First-principles data

Crystal & Space group & Case & Theory & Remark & Result \\
\hline
CuV$_{12}$O$_{30}$ & C2/m & - & r2SCAN & - & ρ 3.56 g/cc; energy relative to the most stable decomposition products 29 meV per atom; cohesive energy E$_{c}$ 5.78 eV per atom; density of states at the Fermi level 0.23 per eV per atom \\
MgSn2Sb2 & C2 & - & r2SCAN+rVV10 & - & ρ 4.88 g/cc; energy relative to the most stable decomposition products 23 meV per atom; cohesive energy E$_{c}$ 3.02 eV per atom \\
Cu$_{2}$Mn$_{3}$GaO$_{8}$ & P4$_{3}$2$_{1}$2 & - & r2SCAN+rVV10 & - & bulk modulus B 180 GPa \\
CaAg$_{2}$VO$_{4}$ & P$\bar{1}$ & - & r2SCAN+U & - & ρ 5.14 g/cc; energy relative to the most stable decomposition products 66 meV per atom; density of states at the Fermi level 0.03 per eV per atom \\
n = 2 Ruddlesden–Popper Sr$_{3}$Ti$_{2}$O$_{7}$ & - & - & r2SCAN & - & ρ 5.05 g/cc; energy relative to the most stable decomposition products -2 meV per atom; cohesive energy E$_{c}$ 6.28 eV per atom \\
ScPtAl & I4mm & - & r2SCAN & - & bulk modulus B 123 GPa \\
Be2TeSe & P-4m2 & - & r2SCAN+rVV10 & - & calculated minimum direct band gap 2.21 eV \\
Hg$_{3}$Cd$_{4}$Te$_{6}$I$_{2}$ & Cm & - & r2SCAN+rVV10 & - & ρ 6.41 g/cc; energy relative to the most stable decomposition products 26 meV per atom; cohesive energy E$_{c}$ 2.09 eV per atom \\
Cu2O(SeO4) & Fddd & - & r2SCAN & - & heat of formation -0.64 eV per atom \\
WMo2N3 & C2/m & - & r2SCAN & - & average volume per atom 11.0 Å^3/atom \\
BeInAl$_{2}$SiN$_{5}$ & P1 & - & HSE06 & - & net spin moment 0.00 μB/atom \\
GaSiSb & Pmn21 & - & r2SCAN+rVV10 & - & calculated minimum direct band gap 0.17 eV \\
CaB$_{4}$O$_{7}$ & Pmn2$_{1}$ & - & r2SCAN & - & ρ 3.35 g/cc; energy relative to the most stable decomposition products 6 meV per atom; cohesive energy E$_{c}$ 6.69 eV per atom \\
Re$_{4}$FeAlB$_{2}$ & P$\bar{6}$m2 & - & r2SCAN & - & maximum local moment m$_{max}$ 3.16 μB; μ_0M_s 0.00 T; Fermi-level spin polarization magnitude 0.00 %; lowest energy among non-FM spin configurations, referenced to FM -44 meV per magnetic atom \\
CuMgFeO$_{3}$ & Cm & - & r2SCAN+U & - & net spin moment 0.00 μB/atom \\
BiGeSe$_{4}$ & P2$_{1}$/c & - & r2SCAN+rVV10 & - & average volume per atom 29.8 Å^3/atom \\
AgInSn$_{2}$As$_{4}$ & I$\bar{4}$ & - & r2SCAN+rVV10 & - & bulk modulus B 60 GPa \\
ZnTiN$_{2}$ & Pmc2$_{1}$ & - & r2SCAN & - & exothermicity of the O$_{2}$ uptake reaction 6.06 eV per molecule; O$_{2}$ uptake by weight in the first reaction step 34.0 % \\
Ti$_{2}$WO$_{7}$ & P2$_{1}$/c & - & r2SCAN+rVV10 & - & average volume per atom 10.9 Å^3/atom \\
YAuF6 & P4/mnc & - & r2SCAN & - & ρ 5.72 g/cc; energy relative to the most stable decomposition products 15 meV per atom; cohesive energy E$_{c}$ 4.42 eV per atom \\
Ni3Mo2N4 & R-3m & - & r2SCAN & - & average volume per atom 9.7 Å^3/atom \\
FePdPt & I4mm & - & r2SCAN & - & μ0H_a (r2SCAN, self-consistent) 6.3 T; hardness parameter κ from self-consistent r2SCAN calculations 1.72; theoretical maximum BH product from self-consistent r2SCAN calculations 226 kJ/m³; r2SCAN saturation magnetization μ_0M_s 1.07 T \\
Fe5CoP3 & Amm2 & - & r2SCAN with spin-orbit coupling, self-consistent & - & MCA constant K from self-consistent r2SCAN calculations 0.74 MJ/m³; magnetocrystalline anisotropy energy (MAE) per magnetic atom from self-consistent r²SCAN calculations 0.091 meV \\
CrCoAl2 & P4/mmm & (103) surface & r2SCAN & - & surface energy per unit area 1.98 J m-2 \\
Cr$_{5}$Ge & R$\bar{3}$m & - & r2SCAN & - & ρ 6.20 g/cc; energy relative to the most stable decomposition products 59 meV per atom; cohesive energy E$_{c}$ 3.50 eV per atom; density of states at the Fermi level 0.11 per eV per atom \\
Ta$_{3}$Ni$_{2}$Ga & C2/m & - & r2SCAN & the magnetic order is undecided & net spin moment 0.07 μB/atom \\
Al$_{2}$ZrS$_{5}$ & Cm & - & r2SCAN+rVV10 & - & heat of formation -1.41 eV per atom \\
BaSc$_{2}$ZrO$_{6}$ & C2/m & - & HSE06 & - & calculated minimum direct band gap 5.64 eV \\
Nb$_{5}$N$_{2}$ & C222$_{1}$ & - & r2SCAN & - & average volume per atom 14.3 Å^3/atom \\
BaZn2P2 & I4/mmm & - & HSEsol & - & calculated band-gap energy 0.34 eV \\
W4Fe2Ge & Cmmm & - & r2SCAN & - & ρ 15.45 g/cc; energy relative to the most stable decomposition products 137 meV per atom; cohesive energy E$_{c}$ 6.33 eV per atom; density of states at the Fermi level 0.55 per eV per atom \\
(CH$_{3}$Cl)$_{2}$(Cl$_{2}$) & P2$_{1}$/c & - & rev-vdW-DF2 & - & average volume per atom 15.6 Å^3/atom \\